compound; symmetry; case; theory; remark; result; expt.
Ta3WRu2; P4/mmm; (101) surface, 6.0 Å film; r²SCAN; -; surface energy 3.32 J/m²; -
Hf4AuS8; F-43m; (001) surface, 5.2 Å film; GGA-PBEsol; -; surface energy 0.56 J/m²; -
NbVMo2; Fm-3m; neutral Mo-on-Nb antisite, 32-atom cell; AM05; -; near-Fermi-level density of states (DOS, window half-width ≈ 0.4 eV) 0.733 states/eV per atom; -
rhombohedral BaTiO3; -; barium-site magnesium (Mg_Ba), 1 of 9 replaced; r²SCAN; -; "lattice parameter along the a axis 5.653 Å; c lattice constant 6.991 Å; ΔV/V (per-atom volumes) -0.961 %"; -
VPtSSe3; Cm, #8; -; rVV10; -; cell volume per atom 21.1 Å³/atom; -
Mn2GeS4; Fd-3m, #227; neutral sulfur vacancy (V_S), supercell of 28 atoms; r²SCAN; -; "average outward breathing displacement of the defect's nearest neighbours 0.119 Å; maximum host-atom displacement 0.294 Å"; -
Fe2B; I4/mcm; Pd substituting for Fe, 1 in 16; GGA-PBEsol; -; substitution energy E_sub 1.11 eV; -
InAsO4; I4_1/amd, #141; -; GAM; doubtful: it includes the strain energy of another functional's geometry; formation enthalpy -1.25 eV atom⁻¹; InAsO4 (phase not stated): formation enthalpy -233.8 kcal/mol (298 K)
SrPbTeO6; P312, #149; neutral tellurium self-interstitial (Te_i), 27-atom supercell, referenced to the pure elements; SCAN+rVV10; doubtful: it includes the strain energy of another functional's geometry; E_f 1.82 eV; -
A-Gd2O3; -; -; GGA-PBEsol; -; highest spin magnetic moment among all atomic sites 6.839 μ_B; -
CaIrO3; -; slab cut parallel to the (001) plane, ~10 Å thick, outermost O replaced by S; r²SCAN; -; "near-Fermi-level density of states (DOS, window half-width ≈ 0.2 eV) 0.268 states/eV per atom; spin polarization near the Fermi level -34.93 %; highest spin magnetic moment among all atomic sites 0.546 μ_B"; -
NbMo2Se4Te2; -; neutral molybdenum vacancy (V_Mo) (next to 6 Se) in a sheet, supercell of 27 atoms; r2SCAN+SOC; -; near-Fermi-level density of states (DOS, window half-width ≈ 0.4 eV) 0.476 states/eV per atom; -
ZrSnO4; C2/c, #15; (001) face, film 7.6 angstroms in thickness; HISS; -; theoretical Eg (direct) 5.007 eV; -
MoPt2Ag; P4/mmm, #123; (110) face, film 3.9 angstroms in thickness; r²SCAN; -; surface energy 2.08 J/m²; -
Nb2W2S7Te; P3m1; -; r2SCAN+D3(BJ); -; "lattice parameter along the a axis 3.277 Å; c lattice constant 25.10 Å"; -
ScAgSn; P6_3mc, #186; tin-site antimony (Sb_Sn), 1 of 12 replaced; BEEF-vdW; -; near-Fermi-level density of states (DOS, window half-width ≈ 0.4 eV) 0.355 states/eV per atom; -
skutterudite PrRu4P12; -; neutral phosphorus-on-ruthenium antisite (P_Ru), 34-atom supercell, referenced to the pure elements; mBEEF; doubtful: it includes the strain energy of another functional's geometry; E_f 2.19 eV; -
TiRuAgAl; I-4m2; (100) surface, 7.5 Å film; HSEsol; doubtful: it includes the strain energy of another functional's geometry; surface energy 1.73 J/m²; -
Ti2GaC; R3m, #160; (11-20) face, film 7.6 angstroms in thickness; GGA-PBEsol; -; work function Φ 3.06 eV; -
BaPdAg2Ga4; R-3m, #166; (10-10) face, film 6.3 angstroms in thickness; r²SCAN; -; surface energy 0.81 J/m²; -
TiCu3; P6_3/mmc, #194; (0001) face, film 8.3 angstroms in thickness; optB86b-vdW; -; theoretical bandgap energy 0.00 eV; -
Fe4Pt2Pd5Ni5; Cm, #8; -; DFT-LDA; doubtful: it includes the strain energy of another functional's geometry; formation enthalpy -0.05 eV atom⁻¹; -
TiS2; -; 2D sheet; TASK; -; electron affinity χ 5.56 eV; -
Mg2PN3; Cmc2_1, #36; magnesium-site cobalt (Co_Mg), 1 of 12 replaced; GGA-PBEsol; -; "net μ_spin per cell 3 μ_B; highest spin magnetic moment among all atomic sites 2.265 μ_B"; -
Hf4AlC3; P63/mmc; neutral C vacancy (site 1 of 2), 48-atom cell, from the pure elements; r²SCAN; -; E_f 2.28 eV; -
HfZrNiGeSi; Cm; -; SevenNet-l3i5 (machine-learned potential); -; formation enthalpy -0.87 eV atom⁻¹; -
Ca2MgS3; P-3m1, #164; (11-20) face, film 9.7 angstroms in thickness; PBEsol+D3(BJ); -; IP 4.51 eV; -
SrLa3Zn2; P4/mmm; Al substituting for Zn, 1 in 8; r²SCAN; -; substitution energy E_sub -0.18 eV; -
MgHgZnS3; C2, #5; mercury-site bismuth (Bi_Hg), 1 of 5 replaced; r²SCAN; -; "lattice parameter along the a axis 5.625 Å; cell length b 17.52 Å; c lattice constant 3.961 Å; mean dopant–neighbour distance over the 4 closest atoms 2.787 Å; ΔV/V (per-atom volumes) 2.032 %"; -
CsK4CuO2Se; P4/mmm; N substituting for O, 1 in 8; GGA-PBEsol; -; "net μ_spin per cell 1 μ_B; highest spin magnetic moment among all atomic sites 0.382 μ_B"; -
CsRbMgSn; Amm2, #38; -; DD-r2SCANH; -; "theoretical largest Eg near the Fermi energy 0.828 eV; theoretical HOMO-LUMO gap 0.828 eV"; -
RbAlO2; I-42d, #122; (110) face, film 7.9 angstroms in thickness; HSE; -; "mean nearest-neighbour distance 1.987 Å; geometric slab thickness excluding atomic radii 6.933 Å; min. internuclear distance 1.661 Å"; -